Within DFT (r2SCAN), an O atom (neighbours Zn at 1.95 Å (which has 4 O), Zn at 1.95 Å (4 O), Zn at 2.02 Å (4 O), Zn at 2.04 Å (4 O); 3.45 Å from the defect) at an O vacancy (charge 0; the missing O was bonded to 1 In, 1 Ga and 1 Zn; nearest metals Zn at 1.4 Å, Ga at 1.7 Å, In at 1.9 Å, Zn at 2.8 Å and Zn at 3.4 Å) in amorphous InGaZnO4 of low density (5.53 g/cm³) (remark: such values missed their lab check; a learned potential made the glass) is found to have a ¹⁷O quadrupolar coupling constant C_Q of 3.20 MHz and an asymmetry parameter η of the electric field gradient tensor of 0.49.